Computed values

cyclo-C(CHCH)CCHCHCH adsorption structure on Ir(211) / rev-vdW-DF2 / net Bader charge on the adsorbate: -0.60 e / work function change on adsorption (one adsorbate per 1.09 nm²): -0.82 eV / highest harmonic wavenumber of the adsorbate: 3090 cm-1